When the (010) surface of Ta2NbC3 (Immm) (6.7 Å film) is calculated with LDA, the work function is 3.73 eV.
We ran PET-MAD-S 1.6 (machine-learned potential) on GaVC2 (P6_3mc, No. 186) and found that its lowest optical phonon at the zone centre (negative if imaginary) is 94.93 cm⁻¹.
We ran MACE-MPA-0+D3(BJ) (machine-learned potential) on Vac_N^0 (site 2 of 8) in Zn4Si3GeN8 (P1, No. 1) (32-atom cell, from the pure elements) and found that its formation energy is 3.39 eV.
When an atomically thin sheet of 1T-TiSe2 (2 layers) is calculated with optB86b-vdW, the density of states within about 0.2 eV of the Fermi level is 0.285 states/eV per atom.
When Cl_O (site 1 of 2) in HfZrSi2O8 (I-4, No. 82) (1 in 16) is calculated with r2SCAN (remark: doubtful: it includes the strain energy of another functional's geometry), the substitution energy is 6.60 eV.
We ran PBEsol on Sr2Pt5Cd5 (Amm2, No. 38) and found that its density of states within about 0.4 eV of the Fermi level is 0.407 states/eV per atom.
When a (001) film of Au2Al (about 9 Å thick, with Hg for the outermost Au) is calculated with PBEsol, the work function is 4.62 eV.
We ran optB88-vdW on the (11-20) facet of AgAl (R-3m, No. 166) (5.9 Å film) and found that its calculated band gap is 0.00 eV.
We ran PBE0@PBE on a sheet of MgZnCl4 (C2/m) (2 layers) and found that its ionization energy is 9.35 eV.
We ran HSE06 on S substituting for I in a sheet of CdI2 (under +1% of biaxial strain in its plane, 12.5% S) (remark: doubtful) and found that its ionization energy is 6.83 eV.
We ran r2SCAN on the (100) facet of LaGeSn (I-4m2, No. 119) (8.7 Å film) and found that its density of states within about 0.2 eV of the Fermi level is 0.318 states/eV per atom.
When TiO2 (P6_222, No. 180) is calculated with PBEsol, the calculated band gap is 3.41 eV. In experiments on TiO2 (anatase, I41/amd), the band gap is 3.25 eV.
When Si3GeSn2 (P3m1, No. 156) is calculated with PW91 (remark: doubtful), the density of states within about 0.4 eV of the Fermi level is 0.090 states/eV per atom.
When InGa2AlP4 (Aem2, No. 39) is calculated with PET-OMat-S (machine-learned potential), the formation energy is -0.42 eV/atom.
When CdSnI4 (C2/m, No. 12) is calculated with rev-vdW-DF2, the volume is 38.4 Å³/atom.
We ran PBE on Sn3Se2Te (P-3m1, No. 164) and found that its volume is 29.4 Å³/atom.
We ran PBEsol on Vac_N^0 (site 5 of 6) in InAlBN3 (Cm, No. 8) (36-atom cell) and found that its net spin moment of the cell is 1 μB and its largest spin moment on one atom is 0.095 μB.
When a neutral S vacancy (site 2 of 2) in a sheet of Zr2S2SeTe (36-atom cell, from the pure elements) is calculated with BLYP (remark: doubtful: it includes the strain energy of another functional's geometry), the formation energy is 3.29 eV.
We ran PBEsol on a neutral Ca vacancy in Na4CaCS (P-6m2) (28-atom cell) and found that its mean outward shift of the defect site's first shell of neighbours is 0.187 Å and its largest shift of a host atom is 0.650 Å.
We ran PBEsol on Ga_Si (next to 4 Ge) in GeSi2C2Sn (P3m1, No. 156) (8.33% Ga) and found that its lattice constant a is 3.471 Å, its lattice constant c is 17.79 Å, its mean distance from the doped site to its 4 nearest neighbours is 2.342 Å and its change in volume per atom is -0.187 %.
We ran MACE-MPA-0+D3(BJ) (machine-learned potential) on a neutral Al-on-In antisite (next to 1 As and 3 Sb) in In2Al3As2Sb3 (Cm) (30-atom cell, from the pure elements) and found that its formation energy is -0.19 eV.
We ran PET-OMAD-S (machine-learned potential) on Au substituting for Cd in chalcopyrite CdGeP2 (I-42d) (1 in 8) and found that its substitution energy is 0.37 eV.
We ran PET-OMat-S+D3(BJ) (machine-learned potential) on Bi2Sb4Se6Te3 (C2/m, No. 12) and found that its lowest optical phonon at the zone centre (negative if imaginary) is 34.60 cm⁻¹.
We ran HSE06@PBE on Sb_P in a sheet of P (12.5% Sb) and found that its calculated widest gap near the Fermi level is 2.373 eV and its calculated gap between filled and empty levels is 2.373 eV.
We ran r2SCAN on Vac_Ga^0 in ScGaAl2P4 (P4/mmm, No. 123) (under +3% of biaxial strain in the (001) plane, 32-atom cell) and found that its mean outward shift of the defect site's first shell of neighbours is 0.080 Å and its largest shift of a host atom is 0.148 Å.
When the (0001) facet of GaAlO3 (R-3, No. 148) (17.7 Å film) is calculated with PET-MAD-S 1.6+D3(BJ) (machine-learned potential), the surface energy is 1.47 J/m2.
We ran WC on the (110) facet of InGa2P3 (Cmc2_1, No. 36) (3.9 Å film) and found that its electron affinity is 3.55 eV.
When Sn2SiGeO8 (Immm, No. 71) is calculated with PBE, the calculated band gap is 1.20 eV.
We ran PBEsol on Zn3CdSn2O8 (Pm, No. 6) and found that its volume is 12.0 Å³/atom.
We ran PBEsol on a (0001)-cut slab of Te (about 14 Å thick, with Se for the outermost Te) and found that its mean distance to the nearest neighbour is 2.674 Å, its height between the outermost atoms is 10.69 Å and its distance from a replaced site to the nearest atom of the rest of the film is 2.497 Å.
We ran r2SCAN on Sc2InGaO6 (R3, No. 146) and found that its calculated widest gap near the Fermi level is 3.905 eV and its calculated gap between filled and empty levels is 3.905 eV.
We ran PBEsol on Vac_Sn^0 (site 1 of 2) in SnSi5 (Fmm2, No. 42) (36-atom cell) and found that its mean outward shift of the defect site's first shell of neighbours is -0.389 Å and its largest shift of a host atom is 0.663 Å.